Calculated properties

freestanding (101)-oriented nonpolar Pbcn Hf0.5Zr0.5O2 thin film with a thickness of 12 cation layers, indexed on a 4.9 × 5.7 × 5.2 Å cell, Hf and Zr in alternate planes, bare
functional: r2SCAN+rVV10
remark: not checked against measurements; the k-mesh can miss a band edge
ionisation potential referenced to the higher of the two faces' vacuum levels: 6.87 eV
ionisation potential referenced to the lower of the two faces' vacuum levels: 6.79 eV
EA (higher-vacuum-level surface): 2.50 eV
lower-vacuum-level-side electron affinity: 2.43 eV
computed energy band gap (counting any surface states): 4.37 eV

unsupported 5-cation-layer slab model of the (110) surface of cubic fluorite CeO2 (Fm-3m), bare
functional: one-shot HSE06 on r2SCAN+rVV10 orbitals and geometries
remark: this method missed its lab check; the k-mesh can miss a band edge
ionisation potential from the bulk valence band maximum averaged over the two faces: 6.01 eV

unsupported ultrathin film of rutile-phase TiO2 (P42/mnm) consisting of 6 cation planes parallel to (100), bare
functional: HSE06 on r2SCAN+rVV10 geometries
remark: this method missed its lab check; the k-mesh can miss a band edge
ionisation potential from the bulk valence band maximum averaged over the two faces: 8.44 eV

a free-standing (001) film of 6 cation layers cut from polar orthorhombic (Pca21) ZrO2, polar axis c, 1×2 cell, with 2 × (OH⁻ added on the positive face and H⁺ added on the negative face), doped with 1 Al for Zr and 1 interstitial H per 53 Å² cell, dopants in the outermost cation layer at the polarization's negative face
functional: one-shot HSE06 on r2SCAN+rVV10 orbitals and geometries
remark: not checked against measurements; sensitive to the arrangement of H; the k-mesh can miss a band edge
ionization energy at the positive polar face: 7.43 eV
E_vac − E_VBM at the negative polar surface: 7.93 eV
electron affinity of the positive polar surface: 2.22 eV
depth of the conduction band minimum below the vacuum level of the negative polar face: 2.72 eV
computed energy band gap (counting any surface states): 5.21 eV

slab model of the orthorhombic Pca21 ZrO2 (111) surface (free-standing, 5 cation layers), polar axis c, with 2 H2O taken up on each face per 46 Å² cell
functional: r2SCAN+rVV10
remark: not checked against measurements; it may have no barrier to the lower form; sensitive to the arrangement of H; only metastable; the k-mesh can miss a band edge
ionization energy at the positive polar face: 5.87 eV
E_vac − E_VBM at the negative polar surface: 7.15 eV
electron affinity of the positive polar surface: 2.43 eV
depth of the conduction band minimum below the vacuum level of the negative polar face: 3.71 eV
computed energy band gap (counting any surface states): 3.44 eV

slab model of the orthorhombic Pca21 HfO2 (110) surface (free-standing, 6 cation layers), polar axis c, bare
functional: HSE06 on r2SCAN+rVV10 geometries
remark: not checked against measurements; the k-mesh can miss a band edge
mean ionization potential (IP) of the top and bottom surfaces: 6.58 eV
mean of the top- and bottom-surface EAs: 1.46 eV
computed energy band gap (counting any surface states): 5.12 eV

unsupported (10-10) nanosheet of 6 cation layers taken from the wurtzite polymorph of ZnO (P6_3mc), 2×1 cell, with 1 × (O replaced by 2 Cl) on each face per 34 Å² cell
functional: r2SCAN+rVV10
remark: the same calculation in HSE06 missed its lab check; the k-mesh can miss a band edge
ionisation potential from the bulk valence band maximum averaged over the two faces: 7.14 eV

a free-standing (001) film of 6 cation layers cut from θ (C2/m) Al2O3, indexed on a 11.8 × 2.9 × 5.6 Å cell, 2×1 cell, with 1 × (O replaced by 2 F) on each face per 34 Å² cell
functional: r2SCAN+rVV10
remark: the same calculation in HSE06 missed its lab check; the k-mesh can miss a band edge
ionisation potential from the bulk valence band maximum averaged over the two faces: 8.59 eV

slab model of the orthorhombic Pca21 HfO2 (001) surface (free-standing, 6 cation layers), polar axis c, 1×2 cell, with 2 × (OH⁻ added on the positive face and H⁺ added on the negative face), doped with 2 Sm for Hf and 1 O vacancy per 52 Å² cell, dopants in the outermost cation layer at the polarization's negative face
functional: r2SCAN+rVV10
remark: not checked against measurements; sensitive to the arrangement of H; the k-mesh can miss a band edge; 4f levels left out
ionization energy at the positive polar face: 6.69 eV
E_vac − E_VBM at the negative polar surface: 5.35 eV
electron affinity of the positive polar surface: 2.38 eV
depth of the conduction band minimum below the vacuum level of the negative polar face: 1.04 eV
computed energy band gap (counting any surface states): 4.31 eV

a free-standing (001) film of 6 cation layers cut from polar orthorhombic (Pca21) HfO2, polar axis c, 1×2 cell, with 2 × (OH⁻ added on the positive face and H⁺ added on the negative face), doped with 1 Be for Hf and 1 O vacancy per 52 Å² cell, dopants in the outermost cation layer at the polarization's negative face
functional: r2SCAN+rVV10
remark: not checked against measurements; includes a lasting rearrangement of the host; sensitive to the arrangement of H; the k-mesh can miss a band edge
ionization energy at the positive polar face: 6.83 eV
E_vac − E_VBM at the negative polar surface: 6.11 eV
electron affinity of the positive polar surface: 2.47 eV
depth of the conduction band minimum below the vacuum level of the negative polar face: 1.76 eV
computed energy band gap (counting any surface states): 4.36 eV

a free-standing (100) film of 9 cation layers cut from rock salt (Fm-3m) GaN, bare
functional: one-shot HSE06 on r2SCAN+rVV10 orbitals and geometries
remark: this method missed its lab check; the k-mesh can miss a band edge
ionisation potential from the bulk valence band maximum averaged over the two faces: 5.35 eV

a free-standing (100) film of 6 cation layers cut from polar orthorhombic (Pca21) HfO2, polar axis c, 1×2 cell, bare, doped with 2 Y for Hf and 1 O vacancy per 51 Å² cell, dopants in the second cation layer
functional: one-shot HSE06 on r2SCAN+rVV10 orbitals and geometries
remark: not checked against measurements; the k-mesh can miss a band edge
ionisation potential of the dopant-side surface: 7.92 eV
ionization energy (IE) on the side opposite the dopants: 8.45 eV
electron affinity χ on the dopant side: 2.84 eV
electron affinity χ on the far side of the film: 3.37 eV
computed energy band gap (counting any surface states): 5.08 eV